Computed values

When TiZrN2 (P-6m2) (started as P-6m2) is calculated with PBE, the volume is 10.8 Å³/atom. We ran PBEsol on AsNbO4 (Pna21) and found that its calculated band gap is 2.80 eV.